{"compound": "α-cristobalite SiO2(101) with 4.9 single silanols per nm²", "system": "band of the umbrella of CH3 bonded to Mo (one mode per cell) at the reacting site after the step O-MoCl4* + AlMe3 → O-MoMeCl3* + AlMe2Cl (earlier: MoCl5 binds at O-H and loses Cl as HCl), 1.6 nm² cell", "method": "r2SCAN+rVV10", "remark": "not checked against measurements; the product may have lower forms", "infrared intensity I_⊥ (per cell, field perpendicular to the surface plane) [km/mol]": 5.9}
{"compound": "amorphous InGaZnO₄ with a surface OH density of 6.9 nm⁻²", "system": "band of the bend of OH bonded to Ga (mixed with the bend of OH bonded to Ga and Hf; the lower in wavenumber of 2 such; one mode per cell) at the reacting site after the step O-HfCl3* + H2O → O-HfCl2(OH)* + HCl (earlier: HfCl4 binds at O-H and loses Cl as HCl), 1.2 nm² cell", "method": "PBEsol", "remark": "not checked against measurements; one small patch, and a learned potential made the glass; other bonds also changed, which the equation doesn't show; the product may have lower forms", "infrared intensity I_⊥ (per cell, field perpendicular to the surface plane) [km/mol]": 2.4}
{"compound": "(2×1)-reconstructed Si(100) surface with each dimer atom capped by a single H", "system": "band of the bend of CH bonded to two C (mixed with the C-O stretch of O bonded to C and Ir; the higher in wavenumber of 2 such; 2 modes per cell) at the reacting site after the step Si-H* + Ir(acac)3 → Si-Ir(acac)2* + Hacac, 1.2 nm² cell", "method": "PBEsol", "remark": "not checked against measurements; the product may have lower forms", "infrared intensity I_⊥ (per cell, field perpendicular to the surface plane) [km/mol]": 0.1}
{"compound": "hydroxyl-terminated α-Al₂O₃(0001) (15.3 μ-OH/nm²)", "system": "band of the O-H stretch of weakly hydrogen-bonded OH bonded to two Al (one mode per cell) at the reacting site after the step O-H* + Hf(MeCp)2Me(OMe) → O-Hf(MeCp)2(OMe)* + CH4, 1.4 nm² cell", "method": "r2SCAN+rVV10", "remark": "not checked against measurements; the product may have lower forms", "infrared intensity I_⊥ (per cell, field perpendicular to the surface plane) [km/mol]": 26}
{"compound": "β-phase Si₃N₄ (10-10) surface with areal densities of 4.5 NH₂/nm² and 4.5 NH/nm²", "system": "band of the scissor of NH2 bonded to Si (the lower in wavenumber of 2 such; one mode per cell) at the reacting site after the step N-H* + Hf(NMe2)4 → N-Hf(NMe2)3* + HNMe2, 1.3 nm² cell", "method": "rev-vdW-DF2", "remark": "not checked against measurements; the product may have lower forms", "infrared intensity I_⊥ (per cell, field perpendicular to the surface plane) [km/mol]": 12}
{"compound": "uncovered (111) face of aluminum", "system": "band of the umbrella of CH3 bonded to Si (2 modes per cell) at the reacting site after the step SiMe3* → SiMe2* + Me* (earlier: SiMe3(NMe2) dissociates at its bond to NMe2), 1.1 nm² cell", "method": "rev-vdW-DF2", "remark": "not checked against measurements; the product may have lower forms", "infrared intensity I_⊥ (per cell, field perpendicular to the surface plane) [km/mol]": 0.9}
{"compound": "Si₀.₅Ge₀.₅(100) dimer row with OH on Si and H on Ge in every dimer, alternating side to side", "system": "band of the bend of GeH bonded to three Si (2 modes per cell) at the reacting site before the step O-H* + HfCl4 → O-HfCl3* + HCl, 1.2 nm² cell", "method": "PBEsol", "remark": "not checked against measurements; one random arrangement of the alloy", "infrared intensity I_⊥ (per cell, field perpendicular to the surface plane) [km/mol]": 0.7}
{"compound": "uncovered (0001) face of ruthenium", "system": "band of the rock of CH3 bonded to C (the 3rd highest in wavenumber of 4 such; 2 modes per cell) at the reacting site after the step ZnEt2 → ZnEt* + Et*, 1.0 nm² cell", "method": "r2SCAN+rVV10", "remark": "not checked against measurements; the product may have lower forms", "infrared intensity I_⊥ (per cell, field perpendicular to the surface plane) [km/mol]": 0.1}